Simulation summary

| Crystal | Space group | Theory | Result |
|---|---|---|---|
| La4PdCu3 | Pmm2 | r²SCAN | D_calc 7.00 g cm⁻³; E_compound − E_competing phases 16 meV atom⁻¹; cohesive energy (E_coh) 4.26 eV per atom; DOS at the Fermi level 0.83 per eV per atom |
| ZrCeSb | I4/mmm, tetragonal | r²SCAN | D_calc 7.09 g cm⁻³; E_compound − E_competing phases 48 meV atom⁻¹; cohesive energy (E_coh) 4.96 eV per atom; DOS at the Fermi level 0.83 per eV per atom |
| WZr15O32 | I-42m, tetragonal | PBE0 | D_calc 6.45 g cm⁻³; E_compound − E_competing phases 53 meV atom⁻¹ |
| MnCs2F8 | Pnma, orthorhombic | r2SCAN+rVV10 | D_calc 4.31 g cm⁻³; E_compound − E_competing phases 253 meV atom⁻¹; cohesive energy (E_coh) 3.37 eV per atom |